Simulation summary

Task: estimate the r2SCAN result for v_Ru^{×} in Mo5RuPtAl in Pmm2 (periodic cell with 32 atoms).
Answer: mean outward shift of the defect site's first shell of neighbours -0.019 Å and largest shift of a host atom 0.197 Å

Task: estimate the optB88-vdW result for AuAgIn in I4mm (remark: doubtful: it includes the strain energy of another functional's geometry).
Answer: formation energy 0.00 eV per atom

Q: What does BEEF-vdW give for the (11-20) surface of PtNi3 in R-3m (7.8 Å film)?
A: The density of states within about 0.2 eV of the Fermi level is 1.597 states/eV per atom, the spin polarisation near the Fermi level is -75.55 % and the largest spin moment on one atom is 0.817 μB.

Task: estimate the r²SCAN+rVV10 result for the (110) surface of MgVRu2 in P4/mmm (8.4 Å film).
Answer: work function 4.60 eV

Q: What does SOGGA give for Va_O^{×} (site 4 of 4) in MgMnVP2O8F2 in P-1 (30-atom host supercell, chemical potentials taken from the elemental phases) (remark: doubtful: it includes the strain energy of another functional's geometry)?
A: The formation energy is 4.43 eV.

Q: What does HSE06 give for the (100) surface plane of Sn5SSe4 in I4/mmm (8.4 Å slab)?
A: The calculated band gap is 1.25 eV.

Q: What does PBEsol give for Co3Al in I4/mmm?
A: The volume is 11.0 Å³ per atom.

Task: estimate the PBEsol result for Zr_Y in La2YSnN in P2/m (1 out of 6).
Answer: density of states within about 0.4 eV of the Fermi level 0.731 states/eV per atom

Task: estimate the sX-LDA result for the (110) surface of Li4UO5 in I4/m (14.2 Å film).
Answer: calculated smallest direct gap 3.724 eV

Q: What does r2SCAN give for the (0001) surface plane of Zr3N2 in R-3c (5.2 Å slab)?
A: The mean distance to the nearest neighbour is 2.103 Å, the distance between the film's outermost nuclei is 4.292 Å and the shortest distance between two atoms is 2.061 Å.

Task: estimate the PBEsol result for Pd3Au3Ga2 in P-62m (remark: without LO-TO splitting).
Answer: highest zone-center phonon 209 cm⁻¹

Q: What does PBEsol give for Sc_Cu in Cu3AsS4 in P-43m (1 out of 12)?
A: The density of states within about 0.4 eV of the Fermi level is 0.378 states/eV per atom.

Task: estimate the PET-OMAD-S (machine-learned potential) result for In2Ga3BAs6 in Pm.
Answer: shear modulus (Hill average) 34.05 GPa, Young's modulus (Hill average) 86.92 GPa, highest zone-centre vibration of the computed cell 576.7 cm⁻¹, Poisson's ratio (Hill average) 0.276, Vickers hardness (empirical estimate) 5.142 GPa and longitudinal speed of sound in a polycrystal 4.488 km/s

Q: What does PBEsol give for Ga_Sc^{×} (next to 4 Ga, 1 Pd and 3 Rh) in Sc4RhPdGa2 in R-3m (32-atom host supercell, chemical potentials taken from the elemental phases)?
A: The formation energy is 0.78 eV.

Q: What does vdW-DF2 give for V7Al in R-3m?
A: The density of states within about 0.4 eV of the Fermi level is 1.360 states/eV per atom.

Q: What does HISS give for the (010) surface of BaAu2SnS4 in I222 (3.8 Å film)?
A: The calculated smallest direct gap is 3.566 eV.

Q: What does PBEsol give for a neutral Ba vacancy (next to 2 Au and 10 Zn) in Ba2AuZn3 in Fmmm (36-atom cell)?
A: The density of states within about 0.4 eV of the Fermi level is 0.654 states/eV per atom.

Task: estimate the PBEsol result for the (100) surface of Sc4Ga2O in I4/mmm (8.4 Å film).
Answer: work function 3.13 eV

Q: What does r2SCAN give for Ga_Si (next to 3 Co, 3 Mo, 1 Ru and 3 Si) in Mo3RuCo2Si3 in P3m1 (1 out of 12)?
A: The substitution energy is 0.54 eV.

Task: estimate the PET-OMat-S+D3(BJ) (machine-learned potential) result for BaNiO2 in P3121.
Answer: shear modulus (Hill average) 17.57 GPa, Young's modulus (Hill average) 49.27 GPa, elastic constant C11 99.64 GPa, elastic constant C12 85.94 GPa, elastic constant C13 66.15 GPa and elastic constant C33 121.8 GPa

Task: estimate the HSE06 result for a (110) thin film of Al2SbBi (thickness of about 9 Å, with substitution of the outermost Bi by As).
Answer: calculated band gap 1.19 eV

Task: estimate the HSE06 result for the (100) surface of AgIn4 in I4/m (10.3 Å film) (remark: doubtful).
Answer: density of states within about 0.2 eV of the Fermi level 0.291 states/eV per atom

Q: What does r2SCAN give for v_P^{×} (next to 3 Al and 1 In) in In2AlPAs2 in P3m1 (periodic cell with 48 atoms) (remark: doubtful: the moment doesn't fit the electron count, so bands are partly filled on this k-mesh)?
A: The net spin moment of the cell is 0.778 μB and the largest spin moment on one atom is 0.071 μB.

Q: What does PBEsol give for Ge_Ga (site 2 of 4) in InGa2AsSb2 in P3m1 (1 out of 12) (remark: doubtful)?
A: The substitution energy is 0.81 eV.